CoPtNi6 intermetallic [P4/mmm] | r²SCAN | density of electronic states g(E) within roughly 0.2 eV on either side of the Fermi level 1.169 states/eV per atom | spin polarization P close to the Fermi level -72.95 % | maximum local spin moment 2.176 Bohr magnetons
RuPt intermetallic [P4/mmm], (001) biaxial strain, ε = -1.6% | WC (remark: doubtful) | E_strained − E_unstrained 10.36 meV per atom
TaNbS3Se [P3m1] | vdW-DF | density of electronic states g(E) within roughly 0.2 eV on either side of the Fermi level 0.885 states/eV per atom
GeHf2O6 [C222] | HSEsol | theoretical E_gap 5.9 eV
vanadium tantalum niobium oxide (VTa2NbO8) [Cmm2], (001) biaxial strain, ε = +1% | LDA | magnetic moment per atom 0.2 Bohr magnetons per atom
Ge3Si3N8 [Pm] | GGA-PBEsol | effective mass of electrons 0.37 mₑ
beryllium zinc sulfide (BeZn3S4) [P3m1] | SCAN | effective mass of electrons 0.24 mₑ
Nb3S4Se2, sheet | GGA-PBE | average nearest-neighbour interatomic distance 2.508 Å | separation of the outermost nuclei along the surface normal 3.295 Å | lattice parameter a 5.863 Å | average of the 6 shortest interatomic distances from the Nb site 2.526 Å